CdHgZnTe3 in P1 by DFT (PBEsol) → mean distance from Hg to its 4 nearest neighbours 2.814 Å